First-principles data

According to PBEsol, disorder due to antisite defects in orthorhombic TiSi₂ [#70] (long-range order parameter 0.89, where 1 is ordered and 0 random) has a typical Ti–Ti nearest-neighbor distance of 3.13 angstrom, a typical nearest-neighbor distance from Ti to Si of 2.53 angstrom and a typical Si–Si nearest-neighbor distance of 2.51 angstrom.
At the PBEsol level, randomly placed Al atoms on Ti sites in TiAl [P4/mmm] (11.8 per 100 lattice sites, or 24% of the Ti sites) shows a typical Ti–Ti nearest-neighbor distance of 2.79 angstrom, a typical nearest-neighbor distance from Ti to Al of 2.73 angstrom and a typical Al–Al nearest-neighbor distance of 2.76 angstrom.
At the PBEsol level, randomly distributed substitutional Al on Ti sites in tetragonal Al₃Ti [#139] (D022 structure, 3.1 per 100 lattice sites, or 12% of the Ti sites) shows a typical Ti–Ti nearest-neighbor distance of 3.82 angstrom, a typical nearest-neighbor distance from Ti to Al of 2.70 angstrom and a typical Al–Al nearest-neighbor distance of 2.70 angstrom.
According to PBEsol, randomly placed Ti vacancies in TiSi [Pnma] (3.1 per 100 lattice sites, or 6% of the Ti sites) has a typical Ti–Ti nearest-neighbor distance of 3.16 angstrom, a typical nearest-neighbor distance from Ti to Si of 2.54 angstrom and a typical Si–Si nearest-neighbor distance of 2.38 angstrom.
At the PBEsol level, randomly distributed substitutional Ti on Al sites in orthorhombic Al₂Ti [#65] (6.2 per 100 lattice sites, or 9% of the Al sites) shows a typical Ti–Ti nearest-neighbor distance of 2.82 angstrom, a typical nearest-neighbor distance from Ti to Al of 2.73 angstrom and a typical Al–Al nearest-neighbor distance of 2.75 angstrom.
At the PBEsol level, random vacancies on the Ti sublattice of cubic TiC [#225] (12.0 per 100 lattice sites, or 24% of the Ti sites) (remark: many defects may have changed form on relaxing; some light atoms bonded to each other; not fully relaxed) shows a typical Ti–Ti nearest-neighbor distance of 2.93 angstrom, a typical nearest-neighbor distance from Ti to C of 2.06 angstrom and a typical C–C nearest-neighbor distance of 2.85 angstrom.